First-principles data

Within HSE06-D3(BJ) on r2SCAN+rVV10 geometries, a parallel bilayer of H-MoTe2 in AbA AbA stacking (under a vertical pressure of 4 GPa, sites lettered from the bottom, anions in capitals) (remark: not checked against measurements; sensitive to the layer spacing, which this method didn't relax) is found to have a generalized stacking fault energy (enthalpy) relative to AbA BcB of 395.40 meV per unit cell.